DFT results

crystal; symmetry; case; method; remark; formation energy [eV]
ordered PbS0.4Se0.6; C2/m, no. 12; neutral vacant selenium site (Va_Se) (site 2 of 2), pure-element reservoirs, 30-atom supercell; DFT (PBEsol); doubtful; 1.8